When the etch step (*Si)2GeCl2 → the surface without it + GeCl2(g) (GeCl2 leaving; once the site has reacted with 1 Cl2) on Si0.5Ge0.5(100)-(2×1), with one Cl on each dimer atom (at a site where one Ge atom starts bonded to Cl at 2.14, Cl at 2.24, Si at 2.37, Si at 2.46 Å, 1.22 nm² cell) is calculated with rev-vdW-DF2//r2SCAN+rVV10 (remark: r2SCAN+rVV10 missed its lab check on barriers; a lower path may exist; includes the strain of a crowded layer; one random arrangement of the alloy), the activation energy barrier is 1.21 eV and the reverse activation barrier relative to the adsorbed products is 0.87 eV.